Relaxed structures from a DFT study of the aqueous cleavage of the Ge-O bond of Ge(OH)F2-OGe(OH)3 (a cluster model of GeO2) by HF with H3O⁺; 3 further explicit waters, its parts already together

They can include metastable forms and fragments. Learned potentials proposed many of the starting structures.

An intermediate (3 F, 2 Ge, 14 H and 9 O atoms, charge +1, singlet), relaxed in B3LYP-D4 in a continuum of water:
28
pbc="F F F"
O -1.835 -2.083 0.627
Ge -2.268 -0.765 -0.5
O -2.84 -1.344 -2.069
O -3.642 0.183 0.083
O -0.81 0.245 -0.581
Ge 0.593 -0.028 -1.765
O 1.294 1.775 -1.318
F 2.092 -0.288 -2.731
F -0.249 0.744 -3.154
F -0.001 -1.701 -2.159
O -0.144 1.064 1.756
O 2.073 2.298 1.164
O 0.44 -1.463 1.905
O 1.689 -0.671 -0.25
H -2.59 -2.628 0.903
H -2.1 -1.736 -2.567
H -3.533 0.482 1.001
H 1.624 1.957 -0.386
H 0.716 1.586 1.655
H 0.683 2.496 -1.553
H 0.113 0.146 2.084
H -0.455 0.86 0.797
H 2.178 3.241 1.379
H 2.892 1.863 1.454
H 0.828 -2.049 2.573
H -0.409 -1.869 1.592
H 1.237 -1.061 0.569
H 2.424 -1.253 -0.508

An intermediate (3 F, 2 Ge, 14 H and 9 O atoms, charge +1, singlet), relaxed in B3LYP-D4 in a continuum of water:
28
pbc="F F F"
O -2.588 -0.399 -2.47
Ge -1.098 0.415 -1.996
O -0.967 1.74 -3.15
O 0.308 -0.702 -2.009
O -1.231 0.939 -0.294
Ge -0.14 2.113 0.511
O 1.332 1.286 1.289
F -0.458 3.85 0.502
F 0.877 2.346 -0.979
F -1.002 1.99 2.084
O 0.529 -0.43 3.124
O -0.109 -2.771 -0.205
O 2.439 -0.262 -0.297
O -1.286 -1.214 1.363
H -2.717 -1.25 -2.019
H -0.255 2.352 -2.894
H 0.565 -0.974 -2.908
H 1.076 0.708 2.076
H 1.187 -1.103 3.365
H 0.183 -0.083 3.965
H -0.814 -1.919 0.734
H 0.083 -2.163 -0.956
H 1.868 0.653 0.601
H -1.412 -0.402 0.796
H 1.745 -0.423 -0.981
H 3.192 0.131 -0.767
H -0.626 -0.958 2.081
H -0.679 -3.469 -0.565
